DFT results

| crystal | system | theory | remark | log₁₀ of the net reaction rate per surface site (s⁻¹) at 250 °C, side reactions ignored | log₁₀ of the net reaction rate per surface site (s⁻¹) at 400 °C, side reactions ignored | log₁₀ of the net reaction rate per surface site (s⁻¹) at 550 °C, side reactions ignored |
|---|---|---|---|---|---|---|
| non-crystalline SiO2 with 4.1 surface OH groups per square nanometer | reaction MoOF4 → MoOF3* + F* at a full inhibitor layer of acetic acid (bound by AcOH + OH* → C2H3O2* + H2O; 3.4 per nm²), less one molecule per cell,, 1.45 nm² supercell, gas pressure 10 Pa | transition-state theory on rev-vdW-DF2//r²SCAN+rVV10 | not checked against measurements; one patch of a glass that a learned potential made; the product can fall back, so it assumes a further step that takes 1 s; the slab has a lower form; with estimated vibrations | -16.1 | -15.7 | -15.3 |